Simulation summary

| Crystal | Symmetry | System | Functional | Remark | net magnetization [μ_B/atom] |
|---|---|---|---|---|---|
| PtNi5 | P-6m2 | -1.5% biaxial strain in the (0001) plane | PBEsol | - | 0.6 |
| rhombohedral AuFeSr2O6 | #148 | - | r2SCAN | not the ground state | 0.5 |